Computed values

formula  symmetry  functional  energy of formation [eV/atom]
ZrPdAg2  I4/mmm, #139  DFT-LDA  -0.31